DFT results

Sr2Au3Al4As in P-4m2 by optB88-vdW => DOS within ~0.4 eV of E_F 0.435 states/eV per atom